Q: What does ωB97X-D3(BJ) give for gaseous MgPh2 (name: diphenylmagnesium)?
A: The Hirshfeld charge on the Mg atom is 0.66 e and the Hirshfeld charge on each phenyl ligand is -0.33 e.